Calculated properties

crystal  space group  system  method  remark  result
bare Ru(0001)  -  (2,4-dimethylpentadienyl)(ethylcyclopentadienyl)ruthenium adsorbed on a full inhibitor layer of pyridine (bound by pyridine → pyridine*; 2.5 per nm²), 1.57 nm² cell, gas at 10 Pa  transition-state theory on optB88-vdW//r2SCAN+rVV10  not checked against measurements; with estimated vibrations  log10 of the fractional coverage of physisorbed or chemisorbed intact molecules in equilibrium with the gas at 250 °C, not counting reactions -6.3
YAl3N4 (yttrium aluminum nitride)  Cm, #8  Ru(Y) defect, chemically ordered alloy  HSE06 hybrid DFT  -  minimum Ru–N interatomic distance in charge state 0 2.00 Å; off-center displacement of Ru (charge state 0) 0.10 Å; minimum Ru–N interatomic distance in charge state -1 2.06 Å; off-center displacement of Ru (charge state -1) 0.17 Å; minimum Ru–N interatomic distance in charge state -2 2.07 Å; off-center displacement of Ru (charge state -2) 0.34 Å
single Ir adatom at an A-type step on Ir(111) with Co in every other edge site  -  -  transition-state theory on RPBE with PBEsol's prefactor  the same calculation in r2SCAN+rVV10 missed its lab check on barriers; the adatom is metastable, as it's lower once it enters or rearranges the surface; the added element's arrangement is assumed  rate constant k(25 °C) per path for terrace hops 420000 s⁻¹; rate constant k(100 °C) per path for terrace hops 9.8e+06 s⁻¹; rate constant k(250 °C) per path for terrace hops 3.6e+08 s⁻¹; rate constant k(400 °C) per path for terrace hops 2.6e+09 s⁻¹
a-InZnO (In:Zn = 1:1)  -  O atom (bonded to 4 In; 2.99 Å from the defect) at an O vacancy holding one H (charge +1; as H on metal; the missing O was bonded to 4 In; nearest metals In at 2.1 Å, In at 2.1 Å, In at 2.4 Å, In at 2.5 Å and In at 3.6 Å)  r2SCAN meta-GGA  not checked against measurements; a learned potential made the glass; without the cell's charged background, about 0.2 eV higher per unit of positive charge; with the core hole its sign may differ  initial-state oxygen 1s core-electron binding energy minus its mean value in the film without defects -0.02 eV; initial-state oxygen 1s core-electron binding energy minus that of the same atom without the defect 0.09 eV
θ-CuGa2  P4/mmm, #123  -  PBEsol + Boltzmann transport  the same calculation in r2SCAN missed its lab check  a-axis phonon-limited resistivity at 373 K 8.06 micro-ohm cm; c-axis phonon-limited resistivity at 373 K 10.9 micro-ohm cm; direction-averaged phonon-limited resistivity at 373 K 8.82 micro-ohm cm
amorphous phase of In-Ga-Zn-O with 1:3:2 cation stoichiometry  -  O atom (neighbours Ga at 1.90 Å (which has 3 O), Ga at 1.93 Å (4 O), Zn at 2.11 Å (4 O), Ga at 2.21 Å (5 O); 2.8 Å from the defect) at an O vacancy (charge +1; the missing O was bonded to 1 Ga and 3 Zn; nearest metals Zn at 1.4 Å, Ga at 1.6 Å, Ga at 3.2 Å, Zn at 3.2 Å and Ga at 3.6 Å)  LAK on r2SCAN geometries  a learned potential made the glass; this form is never the stable one in HSE06  N_s↑ − N_s↓ in the atom's PAW sphere 0.004 electrons; on-site p spin magnetisation within the PAW radius 0.051 electrons
LaF3(0001) surface  -  reaction La* + 3 F* + 3 Zn(C2H5)2(g) → La vacancy + La(C2H5)3(g) + 3 ZnF(C2H5)(g) at a top La atom (originally bonded to 9 F), 1.33 nm^2 surface supercell  HSE06-D3(BJ)//r2SCAN+rVV10  r2SCAN+rVV10 missed its lab check on which materials etch  energy of the overall reaction per atom removed 10.26 eV
gas-phase dissociative electron attachment e⁻ + HfF4(OMe2) → HfF4⁻ + Me2O  -  -  PBE0-D3(BJ)//ωB97X-D3(BJ)  not checked against measurements  thermodynamic threshold (T = 0 K) 0.41 eV
Ga vacancy near the interface of Al2O3 on GaN(0001)  -  GaN (0001) Ga-face against Al2O3, interface 1, 3.4 Å into GaN, site bonded to 4 N  HSE06 hybrid DFT  one site in one model; the defect moves or rebonds away from this site; this method missed its lab check  isotropic N-14 hyperfine coupling constant of the atom with the largest spin density, charge state +2 53.7 MHz
VSi2 (vanadium silicide)  P6222, #180  P(i) defect  r2SCAN + defect scattering theory  not checked against measurements; only the initial slope, as a whole at.% may add far less  average residual resistivity per at.% over crystal directions, dilute limit 74.6 μΩ cm per at.%; Δρ_0,a/c in the dilute limit 95.0 μΩ cm per at.%; out-of-plane (c-axis) residual resistivity per at.%, dilute limit 34.0 μΩ cm per at.%
TiC (titanium carbide)  Fm-3m, #225  randomly placed O atoms on C sites, c = 5.8/100 per lattice site, or 12% relative to C sites only  LDA on PBEsol geometries  -  DOS at E_F 0.22 states/(eV atom)
clean amorphous InGaZnO4  -  N atom (bonded to 2 C and Ta, and to Ga of the surface) of intact adsorbed Ta(NMe2)5, adsorbed at an areal density of 0.86/nm²  HSE06 ΔSCF on r2SCAN+rVV10 geometries  not checked against measurements; one small patch, and a learned potential made the glass; partly dissociated, with a bond stretched by over 18%; at best metastable, as a reacted form is lower; a bond of the surface opens  core-level N 1s binding-energy shift (relative to N bonded to 2 C and Ta in gaseous Ta(NMe2)5, 1.45, 1.45 and 1.98 Å from its heavy neighbours) 0.94 eV
adsorbate-free Co(0001) surface  -  ordered monolayer of the carboxylic acid C7H6O2 (R-COOH → RCOO* + ½ H2, R = phenyl), grafting density 4.76 molecules/nm², 2 per simulation cell  optB88-vdW on rev-vdW-DF2 geometries  not checked against measurements  SAM formation energy per molecule vs the unfunctionalized surface and gas-phase precursor (negative if exothermic) -1.69 eV
the gas-phase dissociation RhBr(CO)3 → RhBr(CO)2 + CO  -  -  PBE0-D3(BJ)//ωB97X-D3(BJ)  not checked against measurements  energy required to break the bond at T = 0 K 1.45 eV
amorphous Ga2O3  -  Ga atom (bonded to 5 O; to 6 O without the defect; 2.26 Å from the defect) at an O vacancy holding one H (charge -1; as H on metal; the missing O was bonded to 4 Ga; nearest metals Ga at 1.9 Å, Ga at 2.1 Å, Ga at 2.2 Å, Ga at 2.3 Å and Ga at 3.2 Å)  r2SCAN meta-GGA  not checked against measurements; a learned potential made the glass; metals trap two of the electrons, and in HSE06 such forms are almost never as stable as charge +1; without the cell's charged background, about 0.2 eV higher per unit of positive charge; with the core hole its sign may differ  initial-state gallium 1s core-electron binding energy minus its mean value in the film without defects -0.03 eV; initial-state gallium 1s core-electron binding energy minus that of the same atom without the defect 0.48 eV
vacancy of S beside a vacancy of S in free-standing monolayer PdS2 (pentagonal)  -  -  HSE06 hybrid DFT  such values missed their lab check  (+1/0) donor level above the valence band 0.35 eV; (+1/0) donor level below the conduction band 1.83 eV; (+1/0) transition level referenced to vacuum -5.85 eV; (0/-1) acceptor level above the valence band 1.77 eV; (0/-1) acceptor level below the conduction band 0.42 eV; (0/-1) transition level referenced to vacuum -4.43 eV